Simulation summary

When gaseous SiH2Ph (name: dihydrido(phenyl)silicon) is calculated with ωB97M-V//ωB97X-D3(BJ), the Si 3p share of the orbital emptied by vertical ionization is 66 %, the C 2p share of the orbital emptied by vertical ionization is 20 %, the Si 3s share of the orbital emptied by vertical ionization is 8 %, the H 1s share of the orbital emptied by vertical ionization is 5 % and the root-mean-square radius of the orbital emptied by vertical ionization is 2.1 Å.

When a free-standing (-101) film of 10 cation layers cut from monoclinic (P21/c) ZrO2 (bare) is calculated with r2SCAN+rVV10 (remark: this method missed its lab check), the change from the bulk in the spacing between cation layers 1 and 2 (counted from the surface, mean of both faces) is -12.4 %, the change from the bulk in the spacing between cation layers 2 and 3 (counted from the surface, mean of both faces) is -6.0 %, the change from the bulk in the spacing between cation layers 3 and 4 (counted from the surface, mean of both faces) is 1.6 %, the change from the bulk in the spacing between cation layers 4 and 5 (counted from the surface, mean of both faces) is -1.7 % and the change from the bulk in the spacing between cation layers 5 and 6 (counted from the surface, mean of both faces) is -0.8 %.

We ran r2SCAN+rVV10 on a single adatom of Cu on W(110) with one quarter of its top-layer sites taken by Bi (remark: the adatom is metastable, as it's lower once it enters or rearranges the surface; probably depends on the cell's size; the added element's arrangement is assumed) and found that its energy change on exchange with a surface atom is -1.185 eV.

When the F-loss channel forming ZrCl3⁻ in DEA to gaseous ZrFCl3 is calculated with r2SCAN-D4//ωB97X-D3(BJ) (remark: not checked against measurements; a ground state's spin is unsure), the thermochemical threshold energy at 0 K is 5.25 eV.

When an isolated pair of neutral C and Lu atoms (lowest electronic state found, head-on collision, by centre-of-mass energy) is calculated with scalar-relativistic r2SCAN (remark: not checked against measurements), the distance of closest approach (at 1 eV) is 1.441 Å, the distance of closest approach (at 3 eV) is 1.373 Å, the distance of closest approach (at 10 eV) is 1.228 Å, the distance of closest approach (at 30 eV) is 1.045 Å, the distance of closest approach (at 100 eV) is 0.830 Å and the distance of closest approach (at 300 eV) is 0.632 Å.

We ran HSE06-D3//r2SCAN+rVV10 on atomic F adsorbed on a-SiO2 with 4.1 OH nm⁻² (0.69 adsorbates per nm²) (remark: the same calculation in r2SCAN+rVV10 missed its lab check; one small patch, and a learned potential made the glass; the surface is metastable, as it has a lower form; a bond of the surface opens) and found that its adsorption energy (negative if bound) is -1.82 eV and its adsorption energy (against half a free F2 molecule) is -1.04 eV.

We ran PBEsol on r2SCAN+rVV10 geometries on (Ga, Cl) co-doped rutile TiO2 with 2 Ga replacing Ti and 2 Cl replacing O in 8 formula units (lowest-energy arrangement identified, zero stress, space group Cm (No. 8), axes of the ideal rutile cell with a ≤ b) (remark: not checked against measurements) and found that its mean Born effective charge of O along a is -2.47 e, its mean Born effective charge of O along b is -2.47 e, its mean Born effective charge of O along c is -3.15 e, its mean Born effective charge of Cl along a is -1.34 e, its mean Born effective charge of Cl along b is -1.34 e and its mean Born effective charge of Cl along c is -1.27 e.

We ran ωB97M-V/SMD//B3LYP-D4 with no outer waters on ZnF2(H2O)4(aq) + F⁻ = ZnF3(H2O)2⁻ + 2 H2O (remark: this method missed its lab check; the method's mean absolute error on like measurements is 8.1 log units) and found that its log10 of the binding constant at 25 °C is 11.7 and its standard Gibbs energy of reaction at 25 °C is -66.9 kJ/mol.

We ran DFT-r2SCAN on the (210) twin interface in NiSi (MnP type) (remark: not checked against measurements) and found that its work of separation is 3.26 J/m².

When the gas-phase reaction BH2(NEtMe) → BH3 + MeN=CHMe is calculated with ωB97M(2)//PBE0-D3(BJ) (remark: not checked against measurements), the reaction enthalpy at 298 K is 240.2 kJ/mol.

We ran r2SCAN+rVV10 on Cl-terminated Si(111) (one Cl per top Si atom) with 5.2 Cl per nm² replaced by F (surface area of 1.15 nm² per cell) (remark: this method missed its lab check on level shifts) and found that its shift of the vacuum level from the unmodified surface (against the potential deep in the slab) is 0.46 eV.

When the reaction Al(Me-amd)* → Al* + Me-amd* on Ni(111) (Me-amd: N,N'-dimethylacetamidinate) is calculated with RPBE//rev-vdW-DF2 (remark: this method puts whole depositions too far uphill), the reaction energy (each species adsorbed separately) is 1.75 eV.

When an O atom (bonded to 2 Ga and 1 Zn; 3.18 Å from the defect) at an O vacancy (charge 0; the missing O was bonded to 2 Ga and 2 Zn; nearest metals Ga at 1.4 Å, Ga at 1.6 Å, Zn at 2.3 Å, Zn at 2.8 Å and Zn at 2.9 Å) in amorphous Ga-Zn oxide (Ga:Zn = 1:1) is calculated with DFT-r2SCAN (remark: such values missed their lab check; a learned potential made the glass), the quadrupole coupling C_Q of ¹⁷O is 4.94 MHz and the field-gradient asymmetry η is 0.64.

When a layer of F adatoms on RuSi(110) (CsCl structure, mixed Ru+Si termination) (in-plane cell area 0.97 nm²) is calculated with rev-vdW-DF2, the work function (8.2 per nm²) is 6.96 eV and the mean Bader charge per adsorbate (8.2 per nm²) is -0.83 e.

When a Ga vacancy (VGa) in β-gallia (charge +2, spin 3/2, on the Ga site with 4 O at a mean 1.84 Å, about C1 symmetry, nucleus: Ga with 6 O at 1.92 to 2.09 Å, 2.0 Å from the atom with the most spin) is calculated with r2SCAN on HSE06 geometries (remark: a lower, rearranged state exists; the state is in doubt; the ground state is unsure; the isotropic part lacks core polarization; in a test radical the isotropic part was over 25% off the all-electron value), the isotropic ⁶⁹Ga hyperfine coupling a is -27.1 MHz and the axial ⁶⁹Ga hyperfine coupling b (A∥ = a + 2b) is -0.36 MHz.

When the HfCl3(NH3) + Cl⁻ channel of DEA to gaseous HfCl4(NH3) is calculated with CCSD(T)//ωB97X-D3(BJ) (remark: not checked against measurements), the thermochemical threshold energy at 0 K is 1.65 eV.